Computed values

1. Fe3Mo3Co (I4mm): DFT-PBEsol net spin moment 1.0 Bohr magnetons per atom
2. monoclinic InMnI3 (#12): BEEF-vdW (remark: not the ground state) net spin moment 1.0 Bohr magnetons per atom
3. orthorhombic europous iodide (EuI2) (#62), (1 0 0)-oriented surface, slab thickness = 12.1 Å: DFT-HSE06 net spin moment 2.3 Bohr magnetons per atom
4. hexagonal FePt2 (#194), (11-20)-oriented surface, slab thickness = 8.6 Å: HSEsol net spin moment 1.4 Bohr magnetons per atom
5. tetragonal CoPtNi2 (#139), (1 0 0)-oriented surface, slab thickness = 3.6 Å: DFT-PBEsol net spin moment 1.0 Bohr magnetons per atom
6. tetragonal RhPt2Zn (#139), (1 0 0)-oriented surface, slab thickness = 3.8 Å: DFT-r2SCAN net spin moment 0.2 Bohr magnetons per atom
7. triclinic MnCo4 (#2): DFT-r2SCAN net spin moment 2.1 Bohr magnetons per atom
8. CoPt2 (Cmcm), (001) surface, 9.5 Å film: optPBE-vdW net spin moment 0.8 Bohr magnetons per atom
9. orthorhombic Pt6Ir4AlCo (#38): DFT-HSE06 (remark: not the ground state) net spin moment 0.6 Bohr magnetons per atom
10. YbIr, (110)-oriented slab, approximately 12 Å thick, with Co on the outermost Ir sites: MS-B86bl (remark: 4f moments left out) net spin moment 0.4 Bohr magnetons per atom
11. hexagonal CrRh3 (#194): DFT (LDA) (remark: doubtful) net spin moment 0.1 Bohr magnetons per atom
12. VNi6Ge6 (P6/mmm): DFT-r2SCAN net spin moment 0.2 Bohr magnetons per atom
13. cubic neodymium monophosphide (NdP) (#225), (0 0 1)-oriented surface, slab thickness = 5.8 Å: HSEsol net spin moment 1.5 Bohr magnetons per atom
14. tetragonal CoPd2Al3 (#123), (1 1 0)-oriented surface, slab thickness = 8.2 Å: DFT-r2SCAN net spin moment 0.1 Bohr magnetons per atom
15. Pt4AgCu5, (101)-oriented slab, ~8 Å thick ({501} of the parent tetragonal lattice), outermost Cu replaced by Ni: DFT-HSE06 net spin moment 0.1 Bohr magnetons per atom
16. monoclinic gadolinium digermanate (Gd2Ge2O7) (#12): HSEsol net spin moment 1.3 Bohr magnetons per atom
17. Rb2LiCrBr6 (P-3m1), (10-10) surface, 12.6 Å film: DFT-HSE06 net spin moment 0.3 Bohr magnetons per atom
18. tetragonal BaFeSi3 (#107), (1 0 0)-oriented surface, slab thickness = 10.6 Å: DFT-r2SCAN net spin moment 0.4 Bohr magnetons per atom
19. orthorhombic chromium diarsenide (CrAs2) (#36), (0 1 0)-oriented surface, slab thickness = 5.7 Å: r2SCAN+SOC net spin moment 1.0 Bohr magnetons per atom
20. orthorhombic CoPt5Ni6 (#71), (0 0 1)-oriented surface, slab thickness = 11.2 Å: DFT-r2SCAN net spin moment 0.8 Bohr magnetons per atom
21. monoclinic NdY3S6 (#11): optPBE-vdW net spin moment 0.3 Bohr magnetons per atom
22. B1 americium monophosphide, (1 1 0)-oriented surface, slab thickness = 6.0 Å: HLE17 net spin moment 3.0 Bohr magnetons per atom
23. melilite-type Ba2CuGe2O7, (1 0 0)-oriented surface, slab thickness = 12.7 Å: DFT-HSE06 (remark: doubtful: two programs disagree under PBEsol) net spin moment 0.1 Bohr magnetons per atom
24. Co5Pd2 (C2/m): DFT-PBEsol net spin moment 1.3 Bohr magnetons per atom
25. elemental lithium (Li), (0001)-oriented slab, approximately 15 Å thick, with Mn on the outermost Li sites: DFT-r2SCAN net spin moment 1.5 Bohr magnetons per atom
26. hexagonal Nb2Cu3Al (#194): DFT-HSE06 net spin moment 0.3 Bohr magnetons per atom
27. Cr5Co (Cmmm), (100) surface, 5.9 Å film: DFT-PBEsol (remark: doubtful) net spin moment 0.3 Bohr magnetons per atom
28. tetragonal V2Sn (#139), (1 0 1)-oriented surface, slab thickness = 9.1 Å: DFT (LDA) net spin moment 0.0 Bohr magnetons per atom
29. rhombohedral Co3Ni2 (#166), (10-11)-oriented surface, slab thickness = 8.5 Å: DFT (LDA) net spin moment 1.3 Bohr magnetons per atom
30. orthorhombic SrNi2ZnF8 (#65), (0 1 0)-oriented surface, slab thickness = 10.5 Å: WC net spin moment 0.3 Bohr magnetons per atom
31. OsHBr4Cl2 (P-1): HSE06+D3 net spin moment 0.4 Bohr magnetons per atom
32. tetragonal ErFe2B2 (#139): DFT-r2SCAN net spin moment 1.2 Bohr magnetons per atom